With WC, we obtain for a film, in (10-11) orientation, of Ta7Cr6 (approximately 8 Å thick, with Fe on the outermost Cr sites) a magnetic moment per atom of 0.19 μB/atom. Calculations on V_Al× (site 1 of 2) in ordered In0.25Al0.75N (space group Amm2, No. 38) (32 atoms per supercell) with r2SCAN yield a cell spin magnetic moment of 3 μB and a largest single-site spin moment (m_max) of 0.594 μB. Calculations on Zn_Li (site 2 of 3) in Li5HF4 (space group R-3m, No. 166) (site fraction 1/20) with N12 (remark: doubtful) yield a cell spin magnetic moment of 0.125 μB and a largest single-site spin moment (m_max) of 0.030 μB. Calculations on Si_C in Y2CI2 (space group R-3m, No. 166) (site fraction 1/7) with LDA (remark: doubtful: it includes the strain energy of another functional's geometry) yield a substitution energy E_sub of -0.31 eV. With r2SCAN, we obtain for a (001)-oriented surface of arsenopyrite-type FeAsSe (10.8 Å slab) a valence band maximum below the vacuum level of 5.14 eV. Calculations on Ta_Y in 3R-YCuO2 (site fraction 1/7) with r2SCAN (remark: doubtful: the moment doesn't fit the electron count, so bands are partly filled on this k-mesh) yield a cell spin magnetic moment of 1.478 μB and a largest single-site spin moment (m_max) of 0.797 μB. Calculations on B5P2AsBi2 (space group P1, No. 1) with PBEsol (remark: doubtful) yield a low-frequency dielectric constant of 13.4. With SCAN, we obtain for GeScBiTe4 (space group I-4m2, No. 119) (remark: doubtful: it includes the strain energy of another functional's geometry) an E_mix (ref. GeSc2Te4 and GeBi2Te4, both I-4m2) of 10.11 meV/atom.